DFT results

Calculations on the atomic F(ads) layer on ZrSi$_2$(021) (Si-term., c < a < b) (periodic surface cell of 0.92 square nanometres) with rev-vdW-DF2 (remark: the surface itself rearranges) yield an electron work function at a surface coverage of 6.6 nm⁻² of 5.18 eV, an adsorbate Bader charge, averaged over the adlayer, at 6.6 adsorbates/nm² of -0.86 e, an electron work function at a surface coverage of 10.9 nm⁻² of 5.61 eV, an adsorbate Bader charge, averaged over the adlayer, at 10.9 adsorbates/nm² of -0.86 e, an electron work function at a surface coverage of 13.1 nm⁻² of 5.72 eV and an adsorbate Bader charge, averaged over the adlayer, at 13.1 adsorbates/nm² of -0.85 e.

With RPBE//rev-vdW-DF2, we obtain for the surface reaction CCC(C)CCHCO_ads → CHCC(C)CC_ads + CO_ads over Ru(10-11) an E$_a$ from the adsorbed reactant of 0.26 eV.

Calculations on gaseous ZrCl2I (name: dichloroiodozirconium) with CCSD(T)//ωB97X-D3(BJ) (remark: not checked against measurements) yield an adiabatic ionisation potential (AIP) of 7.70 eV.

With HSE06-D3(BJ)//r2SCAN+rVV10, we obtain for a neutral C atom on P's site in pristine mixed-dimer-terminated GaP(001)-2×4 (2.36 nm² simulation cell) (remark: r2SCAN+rVV10 missed its lab check; includes a rearrangement of the surface; its electronic state is in doubt) a segregation energy from the seventh atomic layer to the top atomic layer (negative if favourable) of 0.39 eV.

With HSE06 hybrid DFT, we obtain for N on the Si site in beta-silicon nitride (net magnetization 1 μB (q = -4), 0 μB (q = -5)) (remark: one charge is never the lowest (negative U); the same atoms are lower as another defect; an unsure charge correction; such energies were too low in their lab check) an E$_{opt}$ (vertical), electron photoionization to the conduction band from charge -5 of 2.54 eV and an E$_{em}$^vert (h⁺ capture, initial q = -5) of 3.23 eV.

Calculations on the isolated neutral Se–Cd diatomic system (lowest-lying state found, measured from the free-atom dissociation limit) with scalar-relativistic PBE0 (remark: not checked against measurements) yield a two-body interaction energy at 1.3 Å separation of 45.61 eV, a two-body interaction energy at 1.4 Å separation of 29.19 eV, a two-body interaction energy at 1.5 Å separation of 18.50 eV, a two-body interaction energy at 1.6 Å separation of 11.44 eV, a two-body interaction energy at 1.8 Å separation of 3.666 eV and a two-body interaction energy at 2 Å separation of 0.404 eV.

With DD-r2SCAN, we obtain for a Hg atom occupying a Zr lattice site in m-zirconium dioxide (spin-polarized, total moment 0 μB at charge state 0 and 1 μB at charge state -1, not the lowest-energy structure but a metastable one at charge state -1) (remark: one charge is never the lowest (negative U); one vibration describes it poorly; from an extrapolated curve; such barriers missed their lab check, and real ones can be far lower) a classical e⁻ capture barrier (CCD curve crossing, q$_{initial}$ = 0) of 0.05 eV.

Calculations on (001)-oriented polar orthorhombic Hf$_{0.5}$Zr$_{0.5}$O$_2$ (space group Pca2_1) between short-circuited (110)-oriented molybdenum electrodes (8 cation planes thick, ordered alloy, bcc Mo strained to fit the film, abrupt single-domain model, polarization counted from cubic fluorite, at the interface that the polarization points away from) with r2SCAN+rVV10 (remark: not checked against measurements) yield a d(outermost film cations–first electrode plane) of 2.78 angstrom, a first-layer buckling of the electrode of 0.27 angstrom, an areal Bader charge density of the nearer half of the electrode of 3.03 e/nm², an average atoms-in-molecules (AIM) charge q(O) of the film's outermost oxygen of -1.24 e and a signed distance from the film's outermost cation plane to its outermost oxygen atom (outward positive) of 1.47 angstrom.

Calculations on interstitial Ti diffusion in tetragonal ditungsten nitride (space group I4$_1$/amd, tetragonal) with r2SCAN meta-GGA yield a QTAIM (Bader) net atomic charge of Ti at the saddle point of 1.16 e, a Ti magnetic moment at the saddle point of 0.0 μB, a relaxation volume at the saddle point of 23.1 Å3, a nearest titanium-nitrogen distance at the transition state of 2.13 angstrom and a nearest titanium-tungsten distance at the transition state of 2.29 angstrom.

Calculations on the gas-phase dissociative ionization e⁻ + GaH2I → GaH2 + I⁺ + 2 e⁻ with CCSD(T)//ωB97X-D3(BJ) (remark: not checked against measurements) yield a thermochemical reaction threshold ΔE(0 K) of 13.51 eV.

Calculations on an O atom (bonded to 2 Ga and 1 Zn; to 1 In and 2 Ga without the defect; 3.09 Å from the defect) at an O vacancy (charge +2; the missing O was bonded to 1 In, 1 Ga and 2 Zn; nearest metals Zn at 1.8 Å, In at 2.3 Å, Zn at 2.5 Å, Zn at 3.0 Å and Ga at 3.1 Å) in amorphous In-Ga-Zn-O (In:Ga:Zn = 1:1:2) with LAK on r2SCAN geometries (remark: such values missed their lab check; a learned potential made the glass; includes a lasting rearrangement of the glass) yield a ¹⁷O C_Q of 4.27 MHz.

With r2SCAN+rVV10, we obtain for a C atom (in C7H10Pt; bonded to 3 H and C) of reacted Pt(MeCp)Me3 (split into C7H10Pt (on Co) and 2 × CH3 (on Co)) on clean Co(0001) (adsorbed at a surface density of 1.19 × 10¹⁴ per cm²) (remark: other products may be lower) a C-H bond distance of 1.09 angstrom, a C–C bond length of 1.50 angstrom and a perpendicular height above the outermost heavy atom of the adsorbate-free substrate of 5.1 angstrom.

With HSE06 on r2SCAN geometries, we obtain for an O atom (bonded to 2 Ga; to 3 Ga without the defect; 3.15 Å from the defect) at an O vacancy (charge +2; the missing O was bonded to 1 Ga and 2 Zn; nearest metals Ga at 2.5 Å, Zn at 2.8 Å, Zn at 2.9 Å, In at 3.0 Å and Ga at 3.7 Å) in a-InGaZnO$_4$ (low density, 4.75 g/cc) (remark: such values missed their lab check; a learned potential made the glass) a ¹⁷O C_Q of -6.93 MHz.

Calculations on the aqueous cleavage of the Si-O bond of Si(OSiH3)2(OH)-OSiH3 (a cluster model of SiO2) by HF with H3PO4 (3 further explicit waters, etchant at 1 mol/L, its parts already together, associative path) with ωB97M-V/SMD//B3LYP-D4 (remark: this method missed its lab check) yield a complexation free energy at 25 °C (reactant complex minus separated reactants) of 35.5 kJ/mol, a Gibbs free energy of the first transition state (Si-F bond formation) relative to the separated reactants at 25 °C of 61.4 kJ/mol, a ΔG of the first intermediate (adduct) vs. separated reactants at 25 °C of 46.2 kJ/mol, a G$_{rel}$ of intermediate 2 (adduct, 25 °C, reference: reactants at infinite separation) of 38.0 kJ/mol, a G$_{rel}$ of the 3rd TS (Si-O bond-breaking step, T = 25 °C, zero at isolated reactants) of 40.4 kJ/mol and a product-complex free energy at 25 °C, referenced to the free reactants of 21.7 kJ/mol.

Calculations on the etch step *TiF + *O + HF(g) + HF(g) → *TiF-F + *O-H + HF(g) (HF splitting its H-F bond over TiF and O, with a second HF as the proton's relay) on fluorinated (110) facet of rutile-phase TiO$_2$ bearing 5.2 terminally bonded and 5.2 bridge-bonded fluorine atoms per nm² (in-plane supercell area: 1.15 nm2) with r2SCAN+rVV10 (remark: sensitive to the slab's thickness; the surface is metastable, as it has a lower form) yield a bond length of the newly formed Ti–F bond in the product state of 1.79 angstrom and a bond length of the newly formed O–H bond in the product state of 0.98 angstrom.

Calculations on the isolated neutral Sn–Cs diatomic system (lowest-lying state found, measured from the free-atom dissociation limit) with scalar-relativistic Hartree-Fock (remark: not checked against measurements) yield a two-body interaction energy at 0.35 Å separation of 9877.9 eV, a two-body interaction energy at 0.4 Å separation of 6933.0 eV, a two-body interaction energy at 0.45 Å separation of 5000.6 eV, a two-body interaction energy at 0.5 Å separation of 3698.5 eV, a two-body interaction energy at 0.6 Å separation of 2081.9 eV and a two-body interaction energy at 0.7 Å separation of 1243.0 eV.